Task: estimate the PBE result for a germanium dopant on a phosphorus site in high-temperature tetragonal NbPO₅ (site fraction 1/4).
Answer: unit cell dimension a 6.574 Å, c lattice constant 4.155 Å, average distance from the dopant site to its 4 nearest neighbors 1.742 Å and relative variation of the volume per atom 1.979 %